Computed values

Q: What does PET-OMat-S (machine-learned potential) give for Cr1 Hf2 N3 [I4/mmm]?
A: The heat of formation is -1.37 eV per atom.